Task: estimate the r2SCAN+rVV10 result for the etch step *GaF2 + HF(g) → *GaF2-F + H (on 1 O) (HF splitting its H-F bond; once the site has reacted with 2 HF) on amorphous InGaZnO4 at zero adsorbate coverage (1.16 nm² cell) (remark: one patch of a glass that a learned potential made).
Answer: gallium-fluorine distance in the transition-state geometry, for the bond that forms 2.09 angstrom, interatomic F-H distance in the activated complex (bond cleaved by the reaction) 1.20 angstrom and lower limit of the imaginary vibrational frequency at the transition state 319 cm⁻¹